DFT results

| Crystal | Symmetry | Case | Method | Result |
|---|---|---|---|---|
| Li4YTaO6 | C2 | +2.4% uniaxial strain along [100] | SevenNet-0 (machine-learned potential) | E_strained − E_unstrained 1.345 meV atom⁻¹; uniaxial stress σ (positive in tension) 1.628 GPa |
| Pt2CoCu9 | P4/mmm | - | MACE-MPA-0 (machine-learned potential) | formation energy per atom 0.0 eV per atom |